Calculations on a C atom (in a molecule with no bond to the surface; bonded to 2 H, C and I) of intact adsorbed EtI on amorphous SiO2 bearing 4.1 OH groups per square nanometer (coverage 0.69 per nm²) with r2SCAN ΔSCF on r2SCAN+rVV10 geometries (remark: its lab check passed, but had no case like this; one small patch, and a learned potential made the glass; the surface is metastable, as it has a lower form) yield a C 1s binding energy (referenced to the vacuum level of the adsorbate-free surface, calibrated to one measured line) of 291.03 eV. Calculations on the reaction Mo(PhEt)2(g) + 22 CH3CH2OH(g) → Mo(s) + 22 CH3CHO(g) + 16 CH4(g) (PhEt: ethylbenzene) with CCSD(T) with measured sublimation enthalpies yield an enthalpy of reaction at 298 K of 1.60 eV. Calculations on CH2CO* dissociation to CHCO* + H* at the (111) surface of rhodium with RPBE//rev-vdW-DF2 (remark: not checked against measurements) yield a reaction energy for separately adsorbed reactants and products of -0.26 eV. Calculations on the gas-phase dissociation ZnMe2(py) → ZnMe2 + pyridine (py: pyridine) with ωB97M-V//ωB97X-D3(BJ) (remark: not checked against measurements) yield a bond dissociation energy at 0 K of 0.38 eV. With DFT-r2SCAN, we obtain for Cu on Si's site in NiSi (Pnma) (rich limits set by the pure elements or spontaneous vacancies, ignoring other compounds) (remark: not checked against measurements) a heat of solution of bulk copper at the Ni-rich limit of 0.07 eV and a heat of solution of bulk copper at the Si-rich limit of 1.01 eV. With RPBE + transition-state theory with r2SCAN vibrations, we obtain for the Cu adatom on the Al-terminated (11-1) surface of C2/m CuAl (top atoms shifted to the lowest form found in the cut's own cell, cell with β = 125°) (remark: the same calculation in r2SCAN missed its lab check on pure metals' adatoms; its lowest form is Cu on Al's site plus Al adatom; a lower form of the defect may exist; this form of the face wouldn't be stable in equilibrium; the path runs obliquely to this direction) a log10 of the surface-defect hopping diffusivity in cm²/s at 300 °C, parallel to [1-10] of -6.1, a common logarithm of the surface mass-transport product δD (cm³/s) for diffusion along [1-10] in stoichiometric material at 100 °C of -22.6, a common logarithm of the surface mass-transport product δD (cm³/s) for diffusion along [1-10] in stoichiometric material at 300 °C of -18.2 and a common logarithm of the surface mass-transport product δD (cm³/s) for diffusion along [1-10] in stoichiometric material at 400 °C of -16.9. Calculations on the reaction MoOCl4 → MoOCl3* + Cl* at a full inhibitor layer of butylphosphonic acid (bound by BuPO3H2 → PC4H10O3* + ½ H2; 5.6 per nm²), less one molecule per cell, on bare TiN(100) (1.78 nm² cell) with optB88-vdW//r2SCAN+rVV10 (remark: not checked against measurements; from a constrained structure, not a true saddle; its electronic state is in doubt) yield a TS energy relative to separated reactants of -1.10 eV and a ΔE‡ shift of the TS level by the inhibitor (inhibited − uninhibited, best site on each) of 3.66 eV. With r2SCAN with semicore states, we obtain for a Zn atom (bonded to 5 O at 1.94 to 2.42 Å) in amorphous In-Ga-Zn oxide (In:Ga:Zn = 4:2:3) (defect-free, quenched sample 2) (remark: such values missed their lab check; a learned potential made the glass; the sign means little, as η is near 1) a ⁶⁷Zn quadrupolar coupling constant C_Q of -17.6 MHz. With DFT-r2SCAN, we obtain for MgCu4In (F-43m) (remark: not checked against measurements) a squared intraband plasma frequency in energy units, ħ²ω_p² of 47.4 eV². Calculations on the reaction MoO2Cl2 → MoO2Cl2* (between the inhibitors) at a full inhibitor layer of bis(dimethylamino)dimethylsilane (bound by SiMe2(NMe2)2 → SiC6H17N2* + ½ H2; 1.9 per nm²) on clean Ru(0001) surface (1.57 nm² cell) with r2SCAN+rVV10 (remark: not checked against measurements; the adsorbed precursor is ionized, so this holds only at about one per cell; the inhibitors move aside, over an unknown barrier; the top may be a constrained point on the way into the layer) yield an activation energy E_a referenced to the adsorbed state of 0.19 eV. With HSE06 on r2SCAN geometries, we obtain for crystalline InP (F-43m) containing 6.25 Mg_In impurities per hundred In sites (1.2×10²¹ cm⁻³) (periodic array of neutral dopants, at the undoped r2SCAN+rVV10 lattice, no spin-orbit coupling) (remark: not checked against measurements) a hole–dopant coupling strength (RMS matrix element × cell volume, Δk = 0.76 Å⁻¹, 0.25 eV from the VBM) of 22 eV Å³. Calculations on Lu/Nb co-doped tetragonal HfO2 (P42/nmc) with 12.5% Lu and 12.5% Nb on the cation sites (stress-free, one quasi-random Hf24Lu4Nb4O64 cell) with r2SCAN+rVV10 (remark: not checked against measurements) yield a shortest edge length of the pseudo-cubic unit cell of 5.067 Å, an intermediate-length cell edge in the pseudocubic setting of 5.082 Å and a longest pseudocubic lattice constant of 5.167 Å.